Simulation summary

Co2PtNi (I4/mmm), -2% biaxial strain in the (100) plane by AM05 → average DOS within approximately ±0.2 eV of the Fermi level 1.193 states/eV per atom, average electron speed at the Fermi level 2.839 10⁵ m/s, spin polarisation of the electronic states near the Fermi level -72.20 %, largest single-site spin moment (m$_{max}$) 1.764 μB
HfWS$_2$Te$_2$ (P3m1) by HISS+SOC → average DOS within approximately ±0.2 eV of the Fermi level 0.192 states/eV per atom
InAlB$_2$P$_4$ (Pm) by LDA → average DOS within approximately ±0.2 eV of the Fermi level 0.048 states/eV per atom
WC-type molybdenum monophosphide, shear strain of +1.5% between the [0001] and [11$\bar{2}$0] directions by PBEsol → average DOS within approximately ±0.2 eV of the Fermi level 0.387 states/eV per atom, average electron speed at the Fermi level 6.273 10⁵ m/s, direction-averaged Drude plasma frequency 5.541 eV, orientationally averaged ρλ figure of merit 11.13 10⁻¹⁶ Ω m², ΔE vs. the undeformed cell 1.791 meV/atom, stress in shear 2.726 GPa
ZrNbCGe (P-3m1) by SG4 → average DOS within approximately ±0.2 eV of the Fermi level 0.365 states/eV per atom
LaZr$_5$Al$_4$ (P4/mmm) by r2SCAN → average DOS within approximately ±0.2 eV of the Fermi level 0.810 states/eV per atom
V$_3$N (P6$_3$22), in the W$_3$N lattice by HSE06 → average DOS within approximately ±0.2 eV of the Fermi level 0.595 states/eV per atom
Rh$_2$AgGe (P4/mmm) by MS-B86bl → average DOS within approximately ±0.2 eV of the Fermi level 0.662 states/eV per atom, average electron speed at the Fermi level 2.859 10⁵ m/s
Hf3TaBi2P2 (P3m1) by r2SCAN → average DOS within approximately ±0.2 eV of the Fermi level 0.311 states/eV per atom
LaOsSi$_3$ (I4mm), (001)-plane biaxial strain: -3%, cell clamped out of plane by SCAN+rVV10 → average DOS within approximately ±0.2 eV of the Fermi level 0.342 states/eV per atom, ΔE vs. the undeformed cell 32.38 meV/atom, average of the two in-plane principal stresses (tension taken as positive) -10.21 GPa
Y$_3$AsTe$_2$ (P$\bar{3}$m1), (0001)-plane biaxial strain: +0.75% by r²SCAN+SOC → average DOS within approximately ±0.2 eV of the Fermi level 0.444 states/eV per atom, ΔE vs. the undeformed cell 1.013 meV/atom, average of the two in-plane principal stresses (tension taken as positive) 0.746 GPa
Pt5Au (P4/mmm), at 5 GPa by TPSS → average DOS within approximately ±0.2 eV of the Fermi level 1.466 states/eV per atom
Hf$_3$TaCN$_3$ (Immm) by PBEsol → average DOS within approximately ±0.2 eV of the Fermi level 0.282 states/eV per atom, Voigt–Reuss–Hill shear modulus 183.1 GPa, Young's modulus (Voigt–Reuss–Hill average) 454.8 GPa, ν (Hill average) 0.242, longitudinal wave speed c$_L$ in a polycrystal 6.170 km s⁻¹, transverse sound velocity v$_t$ of the polycrystalline aggregate 3.600 km s⁻¹
Sc3CoAu2 (P4/mmm), on the lattice of Sc3CoPd2 by LDA+SOC → average DOS within approximately ±0.2 eV of the Fermi level 0.727 states/eV per atom
Co3PtGeSi3 (R3), on the lattice of Co3NiGeSi3 by r²SCAN+rVV10 → average DOS within approximately ±0.2 eV of the Fermi level 0.405 states/eV per atom
Ni$_5$SiAs (P4/mmm), in the Ni$_5$GaAs lattice by BEEF-vdW → average DOS within approximately ±0.2 eV of the Fermi level 0.640 states/eV per atom
W$_2$IrAg (Pmmm) by rSCAN → average DOS within approximately ±0.2 eV of the Fermi level 0.522 states/eV per atom, average electron speed at the Fermi level 4.772 10⁵ m/s
Hf$_3$TiPd$_2$ (P4mm) by LDA → average DOS within approximately ±0.2 eV of the Fermi level 0.702 states/eV per atom
Mg$_2$YAg$_3$ (P4/mmm), in the Mg$_2$YPd$_3$ lattice by LDA → average DOS within approximately ±0.2 eV of the Fermi level 0.576 states/eV per atom
TaW$_5$ (Cmmm), ε = -3.6% along [001], all other strain components zero by HSE06 → average DOS within approximately ±0.2 eV of the Fermi level 0.259 states/eV per atom, ΔE vs. the undeformed cell 35.62 meV/atom, uniaxial stress (+ tensile, − compressive) -20.35 GPa
BaCaMo$_2$N$_2$ (P$\bar{4}$m2) by HISS → average DOS within approximately ±0.2 eV of the Fermi level 0.304 states/eV per atom
InPtPd2 (P4/mmm) by HSE03 → average DOS within approximately ±0.2 eV of the Fermi level 0.565 states/eV per atom, average electron speed at the Fermi level 4.668 10⁵ m/s
Sr$_2$Cu$_2$InSi (P4mm) by r2SCAN → average DOS within approximately ±0.2 eV of the Fermi level 0.465 states/eV per atom, direction-averaged Drude plasma frequency 4.001 eV, unscreened plasma energy in the basal plane 4.710 eV, free-carrier plasma energy in the c direction 1.909 eV, orientationally averaged ρλ figure of merit 18.67 10⁻¹⁶ Ω m², basal-plane ρλ 13.41 10⁻¹⁶ Ω m²
CdZn2STe2 (C222) by PBEsol → average DOS within approximately ±0.2 eV of the Fermi level 0.018 states/eV per atom, Voigt–Reuss–Hill shear modulus 24.37 GPa, Young's modulus (Voigt–Reuss–Hill average) 64.31 GPa, ν (Hill average) 0.320, longitudinal wave speed c$_L$ in a polycrystal 3.871 km s⁻¹, transverse sound velocity v$_t$ of the polycrystalline aggregate 1.994 km s⁻¹
VMoSe$_3$Te (P3m1), in the TaMoSe$_3$Te lattice by rVV10 → average DOS within approximately ±0.2 eV of the Fermi level 0.336 states/eV per atom, spin polarisation of the electronic states near the Fermi level -55.69 %, largest single-site spin moment (m$_{max}$) 0.969 μB
LaNiGa3 (I-4m2) by r2SCAN → average DOS within approximately ±0.2 eV of the Fermi level 0.482 states/eV per atom
Au3AsSe4 (P-43m) by HSE06 → average DOS within approximately ±0.2 eV of the Fermi level 0.385 states/eV per atom
Ta$_3$Ru$_4$Cu (Pmmm), uniaxial strain ∥ [001]: +1.5% by r2SCAN → average DOS within approximately ±0.2 eV of the Fermi level 0.294 states/eV per atom, ΔE vs. the undeformed cell 2.615 meV/atom, uniaxial stress (+ tensile, − compressive) 3.830 GPa
SrAlGa4 (P6/mmm), on the lattice of SrMgGa4 by PBEsol → average DOS within approximately ±0.2 eV of the Fermi level 0.339 states/eV per atom, direction-averaged Drude plasma frequency 6.543 eV, unscreened plasma energy in the basal plane 7.401 eV, free-carrier plasma energy in the c direction 4.348 eV, orientationally averaged ρλ figure of merit 12.01 10⁻¹⁶ Ω m², basal-plane ρλ 9.818 10⁻¹⁶ Ω m²
Cs$_3$ZnF$_6$ (P$\bar{1}$) by PBEsol → average DOS within approximately ±0.2 eV of the Fermi level 0.704 states/eV per atom
MgCu$_2$Cd (Fm$\bar{3}$m), in the MgCu$_2$In lattice by r2SCAN → average DOS within approximately ±0.2 eV of the Fermi level 0.262 states/eV per atom, average electron speed at the Fermi level 13.02 10⁵ m/s
LuY$_3$Ag$_2$ (P4/mmm) by HSEsol → average DOS within approximately ±0.2 eV of the Fermi level 0.829 states/eV per atom